1. CoPtNi2N (space group P4/mmm, no. 123): PBEsol (remark: not the ground state) stiffness matrix element C33 417.2 GPa, stiffness matrix element C44 84.61 GPa, highest Γ-point phonon frequency of the simulation cell 690.2 cm^-1, largest local spin magnetic moment μ_spin 1.271 μ_B, Poisson's ratio (Voigt–Reuss–Hill average) 0.349, polycrystalline P-wave velocity 5.526 km/s